Calculated properties

## initially bare InP(110), after adsorbing 8.2 I per nm², 1.47 nm² cell
r2SCAN+rVV10 results
remark: a rebuilt layer, which a real surface needn't reach
pre-modification mean Bader charge of surface In that becomes bonded to 1 added I: 0.90 e
q_In from Bader analysis, averaged over surface In with 1 bonded added I, after modification: 1.01 e
starting mean length of the surviving In–P back bonds at surface In to which 1 added I will be bonded: 2.538 Å
mean In–P back-bond length after modification, intact back bonds of surface In bonded to 1 added I: 2.557 Å

## pristine Al(111), band of the skeletal bend at N bonded to two Al and two C (mixed with the symmetric Al-N stretch of N bonded to two Al and two C; one mode per cell) at the reacting site before the step SiMe3* → SiMe2* + Me* (earlier: SiMe3(NMe2) dissociates at its bond to NMe2), 1.1 nm² cell
r2SCAN+rVV10 results
remark: not checked against measurements
IR intensity per cell with the field normal to the surface: 4.1 km/mol

## shorted ferroelectric capacitor with P4mm KNbO3(001) meeting the terminal Ir plane of IrAl(001) at both interfaces, 16 cation planes thick, ending in NbO2 below and KO above, CsCl-type IrAl strained to fit the film, abrupt single-domain model, polarized toward the top interface
r2SCAN+rVV10 results
remark: not checked against measurements
average out-of-plane polar displacement of cations relative to anions in the bulk: 0.14 Å

## acetylacetone (enol) adsorbed on fluorinated monoclinic ZrO2(001), with 7.5 bridging F per nm², coverage 0.93 per nm², intact
r2SCAN+rVV10 results
Bader charge on the adsorbate (net, positive for electron loss): 0.09 e
change in vacuum level on adsorption: -1.37 eV

## bilayer of SnSSe (S-Sn-Se from the bottom) in AbC CbA stacking, sites lettered from the bottom, anions in capitals
HSE06-D3(BJ) on r2SCAN+rVV10 geometries results
remark: not checked against measurements; sensitive to the layer spacing, which this method didn't relax
energy referenced to the AbC AcB stacking order: 121.49 meV per unit cell

## monoclinic HfO2(001) on amorphous SiO2, O atom (bonded to 2 Si at 1.60 to 1.61 Å with an angle of 145°; 7.5 Å from the defect's centre; 4.9 Å into the amorphous SiO2 from the other interface) at interstitial H (charge +1; 1.3 Å into the amorphous SiO2 from the interface) in a stack
r2SCAN ΔSCF on HSE06 geometries results
remark: atoms' shifts narrowly missed their lab check; one small model of the interface
O 1s core-level shift (CLS) referenced to the same atom in the defect-free cell: 0.16 eV

## Gd-doped polar orthorhombic HfO2 (Pca2₁) with Gd on 6.25% of cation sites and charge-compensating vacancies on 1.56% of O sites, clamped to the polar phase's (001) plane at -3% biaxial strain, in its own lowest orientation, one quasi-random Hf30Gd2O63 cell
HSE06 on r2SCAN+rVV10 geometries results
remark: not checked against measurements; 4f levels left out
energy of the highest filled state with respect to the polar Pca2_1 film's, with the anions as the alignment reference: -0.15 eV
CBM position referenced to the CBM of the polar Pca21 film, using anion alignment: -0.07 eV

## aqueous conversion of [Ce(C3H3O4)(H2O)7]³⁺ (tricapped trigonal prismatic, singlet, ligand bound by 2 carboxyl O, protonated at carboxyl O) to [Ce(C3H4O4)(OH)(H2O)6]³⁺ (square antiprismatic, singlet, ligand bound by 1 carboxyl O, protonated at carboxyl O ×2), balanced by liquid water; ligand, in any protonation state: malonate
LC-ωPBE-D3(BJ)/SMD//B3LYP-D4 with no outer waters results
remark: not checked against measurements
ΔG⦵ at 25 °C: -5.6 kJ mol⁻¹

## bixbyite In2O3 (Ia-3), Gd on In's site, C2-symmetric In site, neutral, 1e20 defects/cm³
r2SCAN + T-matrix and Boltzmann transport results
remark: this method missed its lab check
mean inverse phonon lifetime at 0.5 THz from the defect mass difference alone: 0.0022 ns⁻¹
mean inverse phonon lifetime at 1 THz from the defect mass difference alone: 0.037 ns⁻¹
mean inverse phonon lifetime at 1.5 THz from the defect mass difference alone: 0.22 ns⁻¹
mean inverse phonon lifetime at 2 THz from the defect mass difference alone: 0.91 ns⁻¹
mean inverse phonon lifetime at 3 THz from the defect mass difference alone: 7.5 ns⁻¹
mean inverse phonon lifetime at 4 THz from the defect mass difference alone: 12 ns⁻¹

## H–O bond scission of OH* to H* + O* over Rh(100)
harmonic transition-state theory on optB88-vdW//rev-vdW-DF2 results
remark: the same calculation in rev-vdW-DF2 missed its lab check on barriers
log₁₀ of the forward rate constant kf (s⁻¹) at 200 °C: 5.0
log₁₀ of the forward rate constant kf (s⁻¹) at 300 °C: 6.4
log₁₀ of the forward rate constant kf (s⁻¹) at 400 °C: 7.4
300 °C reverse rate constant per site at unit coverages, log10(k/s⁻¹): 5.5

## F-covered 4H-SiC(11-20) (bare starting surface, 7.5 F nm⁻²), removal of one surface atom as SiF4(g), 1.07 nm² cell
rev-vdW-DF2//r2SCAN+rVV10 results
remark: not checked against measurements; an upper bound
minimum removal energy over the sites sampled, any ligands coming from the surface: 2.51 eV

## the reaction CH3CH2OH* → CH3CHOH* + H* on Ru(0001) precovered with 2.0 CH2CHCHCH2 per nm², 1.02 nm² cell
RPBE//rev-vdW-DF2 results
remark: not checked against measurements
reaction energy with each species adsorbed separately: 0.19 eV

## antipolar orthorhombic (Pbca) Hf0.5Zr0.5O2 with Sr on 3.12% of the cation sites and compensating vacancies on 1.56% of the O sites, clamped to the polar phase's (001) plane at 0% biaxial strain, in its own lowest orientation, one quasi-random Zr16Hf15SrO63 cell
GGA-PBEsol results
remark: not checked against measurements
energy relative to the polar orthorhombic Pca2_1 film: -12.1 meV per formula unit

## Ge(001)-(2×1), bare except at the reaction site, reaction NH2* → NH* + H* (decomposition of an adsorbed fragment; the group's H moves to a surface Ge atom that is two bonds from its site, and its N atom bonds to a surface Ge atom that is bonded to its site) at neighbouring atoms of two dimers in one row (Ge-NH2 and Ge-H), 2.56 nm² cell
RPBE//r2SCAN+rVV10 results
remark: r2SCAN+rVV10 missed its lab check on barriers; a spin crossing wasn't calculated; a state with two lone dangling bonds may have a lower, spin-polarized form; may be too high, as neighbouring dimers tilt alike at a saddle
activation energy Ea: 2.05 eV

## aluminum nitride, zinc substitutional on aluminum paired with a gallium substitutional on aluminum (ZnAl–GaAl), charge +1, spin 1, about Cs symmetry, nucleus: Al with 4 N at 1.87 to 1.91 Å, 1.91 Å from the atom with the most spin, mean of 2 alike
PBEsol on HSE06 geometries results
remark: the isotropic part lacks core polarization
²⁷Al Fermi contact coupling A_iso: -7.39 MHz
axial part b of the aluminum-27 hyperfine interaction (A∥ = A_iso + 2b): 0.44 MHz

## an α-In2Se3-type monolayer of Al2S2Se (S-Al-S-Al-Se from the bottom), the polar form is the one with its fourfold metal below, in the reversed form with its fourfold metal above, on the polar form's lattice
PBEsol with spin-orbit coupling results
remark: not checked against measurements
VB maximum at 0.23 of the Γ-to-M segment (upper vacuum level set to zero): -5.190 eV
conduction band minimum at M relative to the top vacuum level: -2.899 eV

## low quartz (silica), zirconium substitutional on silicon paired with a sulfur substitutional on oxygen (ZrSi–SO), net spin 1 μB at charge +1 and 0 μB at charge 0
DD-r2SCAN results
remark: it has rearranged away from the named sites
transition level ε(1+/0) measured from the VBM: 3.98 eV
transition level ε(1+/0) measured down from the CBM: 6.60 eV

## amorphous SiO2 (OH/Si = 1/6, modeled as Si36O75H6), reaction Si-O + CH3OH → Si-OCH3 + H-O of one molecule with one Si-O bond, at one 1.62 Å bond picked as typical, with the attacked Si bonded to 4 O, and the leaving O to 2 Si at an angle of 128° to the bond, at the transition state
r2SCAN+rVV10 results
remark: the glass is a bond-switching model; the highest of 2 saddles; a higher saddle may lie on the way
distance of the departing oxygen atom from the attacked silicon atom: 2.07 Å
Si–O_mol distance at the attacked Si: 1.66 Å
separation between the incoming molecule's O and the transferred H: 2.42 Å
distance between the leaving O and the transferred H: 0.97 Å

## cubic palladium (Fm-3m, no. 225), fluorine at an interstitial site (F_i), most stable site, F next to 4 Pd, F taken from F2 gas
r2SCAN+rVV10 on rescaled r2SCAN geometries results
remark: not checked against measurements; run without spin, though r2SCAN would give the crystal moments
solution energy E_sol excluding zero-point energy: 0.99 eV
solution energy E_sol with r²SCAN ZPE: 1.01 eV

## [Cr(C6H5O7)(OH)(H2O)2]- (solvent: water), octahedral, quartet, ligand bound by 1 alcohol O and 2 carboxyl O, protonated at carboxyl O; ligand, in any protonation state: citrate
B3LYP-D4/C-PCM with no outer waters results
maximum harmonic frequency ω_max: 3817 cm-1

## beta-silicon nitride, vacancy on the nitrogen sublattice paired with an oxygen substitutional on nitrogen (VN–ON), on the N site with 3 Si neighbours at a mean 1.73 Å and the N site with 3 Si neighbours at a mean 1.74 Å, net spin 0 μB at charge 0 and 1 μB at charge -1, in a metastable form at charge 0
HSE results
remark: from an extrapolated curve; such barriers missed their lab check, and real ones can be far lower
classical e⁻ capture barrier (CCD curve crossing, q_initial = 0): 0.44 eV

## bare α-Al2O3(0001), S atom (bonded to O and Al of the surface) of adsorbed atomic S, coverage 0.73 per nm²
HSE06 ΔSCF on r2SCAN+rVV10 geometries results
remark: its lab check passed, but had no case like this; less sure, as electrons probably drifted into a level that the hole pulls down
binding energy Eb of the sulfur 2p3/2 level with respect to the vacuum level of the surface without adsorbates (calibrated to one measured line): 167.87 eV

## single silicon vacancy near the boundary between SiO2 and (110) Si0.75Ge0.25 epitaxially strained to Si, 6.7 Å into the Si0.75Ge0.25 from interface 1, at a site bonded to 2 Ge + 2 Si
HSE results
remark: one site in one model; this method missed its lab check
defect transition level above the valence band of Si0.75Ge0.25 for charge 0 → -1, without lattice relaxation after the transition: 0.72 eV
relaxation energy after the vertical transition from charge 0 to -1: 0.18 eV
defect transition level above the valence band of Si0.75Ge0.25 for charge -1 → 0, without lattice relaxation after the transition: 0.34 eV
relaxation energy after the vertical transition from charge -1 to 0: 0.21 eV
configuration coordinate displacement ΔQ for the 0/-1 transition: 4.0 amu^½ Å

## SiH3CH3 adsorbed on Si-terminated tetragonal MoSi2(112) precovered with 2.4 (CH3)3CN per nm², 1.65 nm² cell
optB88-vdW//rev-vdW-DF2 results
remark: the same calculation in rev-vdW-DF2 missed its lab check on clean surfaces; the clean surface's cell may differ in width
adsorption energy difference from the bare surface (positive if weaker): -0.03 eV